Computed values

clean bixbyite In₂O₃(111) surface, S atom (in C2H5S; bonded to C, and to 2 In of the surface) of reacted EtSH (split into C2H5S (on In) and H (on O)), coverage 0.56 × 10¹⁴ cm⁻² by HSE06 ΔSCF on r2SCAN+rVV10 geometries (remark: its lab check passed, but had no case like this; other products may be lower) -> sulfur 2p3/2 ionisation energy referred to the adsorbate-free surface's vacuum level after calibration against a single measured line 167.04 eV
zinc-blende ZnS(110), with one H2S for each top Zn, a third of them split into SH and H, surface S atom (bonded to H and 3 Zn; 2.2 Å below the surface's top heavy atom; one of 2 alike) by HSE06 ΔSCF on r2SCAN+rVV10 geometries (remark: its lab check passed, but had no case like this; the surface is metastable, as it has a lower form) -> S 2p3/2 core ionization energy (vacuum-level reference, calibrated using one measured peak) 167.70 eV, S 2p3/2 binding energy shift relative to the substrate peak 1.34 eV
amorphous HfO2 with 6.7 OH per nm², S atom (bonded to H and C, and to Hf of the surface) of intact adsorbed PhSH, coverage 0.84 per nm² by r2SCAN ΔSCF on r2SCAN+rVV10 geometries (remark: its lab check passed, but had no case like this; one small patch, and a learned potential made the glass) -> sulfur 2p3/2 ionisation energy referred to the adsorbate-free surface's vacuum level after calibration against a single measured line 168.73 eV
(110) surface of molybdenum with a 2×1 superstructure of oxygen in threefold hollows at half-monolayer coverage, S atom (in C6H13S; bonded to C, and to 3 Mo of the surface) of reacted HexSH (split into C6H13S (on Mo) and H (on Mo)), coverage 0.89 × 10¹⁴ cm⁻² by RPBE ΔSCF on r2SCAN+rVV10 geometries (remark: its lab check passed, but had no case like this; other products may be lower) -> sulfur 2p3/2 electron binding energy below the Fermi level after calibration against a single experimental peak 162.31 eV
dried amorphous SiO₂ surface with strained, exposed Si and a free OH density of 1.4 nm⁻², S atom (in C2H5S; bonded to C, and to Si of the surface; accepting an H bond from O) of reacted EtSH (split into C2H5S (on Si) and H (on O)), coverage 0.69 × 10¹⁴ cm⁻² by r2SCAN ΔSCF on r2SCAN+rVV10 geometries (remark: its lab check passed, but had no case like this; one small patch, and a learned potential made the glass; the surface is metastable, as it has a lower form; other products may be lower) -> sulfur 2p3/2 ionisation energy referred to the adsorbate-free surface's vacuum level after calibration against a single measured line 168.22 eV
hydroxylated wurtzite ZnO(0001) (5.6 bridging OH/nm²), S atom (in C2H5S; bonded to C, and to 2 Zn of the surface) of the adsorbed product of the step OH* + EtSH → SEt* + H2O, coverage 0.92 × 10¹⁴ cm⁻² by HSE06 ΔSCF on r2SCAN+rVV10 geometries (remark: its lab check passed, but had no case like this; the slab has an unscreened polarization field; the slab's own field lowers the top's lines by roughly 0.2 eV against the substrate's; the product may have lower forms) -> sulfur 2p3/2 ionisation energy referred to the adsorbate-free surface's vacuum level after calibration against a single measured line 165.41 eV
Ru(0001)-(2×2) with 0.25 ML of O in hcp sites, S atom (bonded to 3 Ru of the surface) of reacted COS (split into CO (on Ru) and S (on Ru)), coverage 0.99 × 10¹⁴ cm⁻² by RPBE ΔSCF on r2SCAN+rVV10 geometries (remark: its lab check passed, but had no case like this; other products may be lower) -> sulfur 2p3/2 electron binding energy below the Fermi level after calibration against a single experimental peak 161.50 eV
dimerized (100) surface of Si₀.₅Ge₀.₅ with (2×1) periodicity and one hydrogen atom adsorbed on each dimer atom, S atom (in ClOS; bonded to O and Cl) of reacted SOCl2 (split into ClOS (on Si) and Cl (on Ge)), coverage 0.82 × 10¹⁴ cm⁻² by PBEsol ΔSCF on r2SCAN+rVV10 geometries (remark: its lab check passed, but had no case like this; one random arrangement of the alloy; other products may be lower; less sure, as electrons probably drifted into a level that the hole pulls down) -> sulfur 2p3/2 ionisation energy referred to the adsorbate-free surface's vacuum level after calibration against a single measured line 169.12 eV
bare RuAl (110) substrate, S atom (bonded to C, and to Ru and Al of the surface) of intact adsorbed COS, coverage 1.00 × 10¹⁴ cm⁻² by r2SCAN ΔSCF on r2SCAN+rVV10 geometries (remark: its lab check passed, but had no case like this; at best metastable, as a reacted form is lower) -> sulfur 2p3/2 electron binding energy below the Fermi level after calibration against a single experimental peak 161.67 eV
bare Si(100) p(2×2) surface with tilted dimers, S atom (bonded to C, and to Si of the surface) of intact adsorbed COS, coverage 0.85 × 10¹⁴ cm⁻² by PBEsol ΔSCF on r2SCAN+rVV10 geometries (remark: its lab check passed, but had no case like this; partly dissociated, with a bond stretched by over 18%) -> sulfur 2p3/2 ionisation energy referred to the adsorbate-free surface's vacuum level after calibration against a single measured line 166.81 eV
amorphous Al2O3 with 7.2 OH per nm², S atom (bonded to H and C, and to Al of the surface) of intact adsorbed EtSH, coverage 0.90 per nm² by HSE06 ΔSCF on r2SCAN+rVV10 geometries (remark: its lab check passed, but had no case like this; one small patch, and a learned potential made the glass; the surface is metastable, as it has a lower form) -> sulfur 2p3/2 ionisation energy referred to the adsorbate-free surface's vacuum level after calibration against a single measured line 169.47 eV
nitrided SiO₂ on (001) silicon, added S atom (bonded to 2 Si at 2.10 Å with an angle of 108°; 2.1 Å into the amorphous SiO2 from the interface) at an N dangling bond (backed by two Si) with S in place of the N (charge 0; 2.1 Å into the amorphous SiO2 from the interface) in a stack by HSE06 ΔSCF (remark: atoms' shifts narrowly missed their lab check; one small model of the interface) -> EB(S 2p3/2) relative to the Si VBM, calibrated with one experimental line 161.90 eV
gaseous sulfur dioxide (SO2), S atom (bonded to 2 O), isolated molecule by r2SCAN ΔSCF on r2SCAN+rVV10 geometries -> S 2p3/2 core ionization energy (vacuum-level reference, calibrated using one measured peak) 174.75 eV, S 2p3/2 XPS peak shift in binding energy, referenced to S with 2 bonded H neighbours in H₂S vapour 4.55 eV, S 2p3/2 CLS in the initial-state approximation, relative to S bonded to 2 H in an isolated H₂S molecule 4.24 eV, final-state component ΔE_final of the S 2p3/2 shift from S bonded to 2 H in H₂S gas 0.31 eV
bare a-InGaZnO₄, S atom (bonded to 2 H, and to Ga of the surface; donating an H bond to O) of intact adsorbed H2S, coverage 0.86 × 10¹⁴ cm⁻² by r2SCAN ΔSCF on r2SCAN+rVV10 geometries (remark: its lab check passed, but had no case like this; one small patch, and a learned potential made the glass; at best metastable, as a reacted form is lower) -> sulfur 2p3/2 ionisation energy referred to the adsorbate-free surface's vacuum level after calibration against a single measured line 169.61 eV
(2×2)-O_fcc/Ir(111) at θ_O = 0.25, S atom (bonded to 2 O, and to O of the surface) of intact adsorbed SO2, coverage 0.98 × 10¹⁴ cm⁻² by RPBE ΔSCF on r2SCAN+rVV10 geometries (remark: a bond of the surface opens) -> sulfur 2p3/2 electron binding energy below the Fermi level after calibration against a single experimental peak 165.50 eV
amorphous Si₃N₄ with NH₂ and NH surface densities of 4.3 and 4.3 nm⁻², respectively, S atom (in CH3O3S; bonded to 3 O and C) of reacted MeSO3H (split into CH3O3S (on Si) and H (on N)), coverage 0.86 × 10¹⁴ cm⁻² by r2SCAN ΔSCF on r2SCAN+rVV10 geometries (remark: its lab check passed, but had no case like this; one small patch, and a learned potential made the glass; the surface is metastable, as it has a lower form; other products may be lower) -> sulfur 2p3/2 ionisation energy referred to the adsorbate-free surface's vacuum level after calibration against a single measured line 173.22 eV
bare CoSi2(111), ending in a Si-Co-Si trilayer, S atom (bonded to 2 O, and to Co of the surface) of intact adsorbed SO2, coverage 0.91 per nm² by PBEsol ΔSCF on r2SCAN+rVV10 geometries (remark: its lab check passed, but had no case like this) -> sulfur 2p3/2 electron binding energy below the Fermi level after calibration against a single experimental peak 164.89 eV
bare NiAl(110), S atom (in F3S; bonded to 3 F, and to Ni of the surface) of reacted SF6 (split into F3S (on Ni) and 3 × F (on Al)), coverage 1.08 per nm² by RPBE ΔSCF on r2SCAN+rVV10 geometries (remark: its lab check passed, but had no case like this; other products may be lower) -> sulfur 2p3/2 electron binding energy below the Fermi level after calibration against a single experimental peak 167.23 eV
bare Rh(111), S atom (bonded to 3 Rh of the surface) of adsorbed atomic S, coverage 1.01 per nm² by r2SCAN ΔSCF on r2SCAN+rVV10 geometries -> sulfur 2p3/2 electron binding energy below the Fermi level after calibration against a single experimental peak 161.56 eV
clean (010) surface of β-Ga₂O₃, S atom (in C2H5S; bonded to C, and to 2 Ga of the surface) of reacted EtSH (split into C2H5S (on Ga) and H (on O)), coverage 0.73 × 10¹⁴ cm⁻² by r2SCAN ΔSCF on r2SCAN+rVV10 geometries (remark: its lab check passed, but had no case like this; the surface is metastable, as it has a lower form; other products may be lower) -> sulfur 2p3/2 ionisation energy referred to the adsorbate-free surface's vacuum level after calibration against a single measured line 168.63 eV
pristine copper (111) substrate, S atom (bonded to 3 Cu of the surface) of adsorbed atomic S, coverage 1.14 × 10¹⁴ cm⁻² by r2SCAN ΔSCF on r2SCAN+rVV10 geometries -> sulfur 2p3/2 electron binding energy below the Fermi level after calibration against a single experimental peak 160.65 eV
bare, unpassivated NiSi(010) (space group No. 62, Pnma setting, b shortest), S atom (in OS; bonded to O, and to Si and Ni of the surface) of reacted SOCl2 (split into OS (on Ni and Si) and 2 × Cl (on Si)), coverage 0.89 × 10¹⁴ cm⁻² by r2SCAN ΔSCF on r2SCAN+rVV10 geometries (remark: its lab check passed, but had no case like this; the thin slab distorts; the surface is metastable, as it has a lower form; other products may be lower) -> sulfur 2p3/2 electron binding energy below the Fermi level after calibration against a single experimental peak 162.77 eV
hydroxylated monoclinic ZrO₂(-111) surface (4.5 bridging OH/nm²), S atom (in C6H13S; bonded to C, and to Zr of the surface; accepting an H bond from O) of reacted HexSH (split into C6H13S (on Zr) and H (on O)), coverage 0.75 × 10¹⁴ cm⁻² by r2SCAN ΔSCF on r2SCAN+rVV10 geometries (remark: its lab check passed, but had no case like this; other products may be lower) -> sulfur 2p3/2 ionisation energy referred to the adsorbate-free surface's vacuum level after calibration against a single measured line 165.87 eV
amorphous Al₂O₃ on single-layer MoS₂, mean line of the regular S atoms inside the monolayer MoS2 in a stack by r2SCAN ΔSCF on HSE06+D3(BJ) geometries (remark: one small model of the interface) -> core-level S 2p3/2 binding energy (from the valence band maximum of monolayer MoS2, calibrated to one measured line) 161.00 eV